compound  symmetry  theory  result
Ce2AgO2S2  P-3m1  DFT-r2SCAN  nearest neighbours (Ce–O) 2.32 Å; nearest neighbours (Ag–S) 2.34 Å
Mn2Pt9As  P4/mmm  DFT-r2SCAN  nearest neighbours (Mn–Pt) 2.75 Å; nearest neighbours (Pt–As) 2.76 Å; nearest neighbours (Pt–Pt) 2.76 Å
SmAgPb  P63mc  DFT-r2SCAN  nearest neighbours (Ag–Pb) 2.87 Å; nearest neighbours (Sm–Ag) 3.12 Å
Ca2Cu7In12  P-3  DFT-r2SCAN  nearest neighbours (Cu–In) 2.64 Å; nearest neighbours (Ca–Cu) 3.30 Å
Ca2Ni3CuP4  P-4m2  DFT-r2SCAN  nearest neighbours (Ni–P) 2.26 Å; nearest neighbours (Cu–P) 2.36 Å; nearest neighbours (Ca–P) 3.00 Å
Fe4CoGa2  R-3m  DFT-r2SCAN  nearest neighbours (Fe–Fe) 2.36 Å; nearest neighbours (Fe–Co) 2.40 Å; nearest neighbours (Fe–Ga) 2.51 Å
V6RuRh  Cmmm  DFT-r2SCAN  nearest neighbours (V–Ru) 2.56 Å; nearest neighbours (V–V) 2.57 Å; nearest neighbours (V–Rh) 2.58 Å
Sr3FeO4F  I4/mcm  r2SCAN+U  nearest neighbours (Fe–O) 1.88 Å; nearest neighbours (Sr–O) 2.42 Å; nearest neighbours (Sr–F) 2.53 Å